intermetallic LaPt2Au2 (Immm)
functional: optB88-vdW
remark: doubtful: it includes the strain energy of another functional's geometry
mixing enthalpy with respect to I4/mmm LaAu4 and I4/mmm LaPt4: -30.35 meV/atom